Simulation summary

With r2SCAN+rVV10, we obtain for the reaction N-H* + HfCl4 → N-HfCl3* + HCl at a full inhibitor layer of (3-aminopropyl)triethoxysilane (bound by APTES → SiC9H22NO3* + H*; 1.7 per nm²), less one molecule per cell, on amorphous Si3N4 with 4.3 NH2 and 4.3 NH per nm² (1.16 nm² cell) (remark: an unconfirmed saddle; one patch of a glass that a learned potential made; the slab has a lower form) a net Bader charge of the reacting H atom at the TS of 0.35 e, a net Bader charge of the reacting Hf atom at the TS of 2.47 e and a net Bader charge of the reacting Cl atom at the TS of -0.36 e.
With r2SCAN+rVV10, we obtain for the reaction O-H* + Cu(hfac)2 → O-Cu(hfac)* + Hhfac (Cu(hfac)2 = bis(hexafluoroacetylacetonato)copper) at a full inhibitor layer of (dimethylamino)trimethylsilane (bound by SiMe3(NMe2) + H* → SiC3H9* + C2H7N; 2.8 per nm²) on a-SiO$_2$ slab with 4.1 surface OH per nm² (surface cell area 1.45 nm²) (remark: one patch of a glass that a learned potential made; the slab has a lower form) a net Bader charge of the reacting H atom at the TS of 0.67 e and a net Bader charge of the reacting Cu atom at the TS of 1.23 e.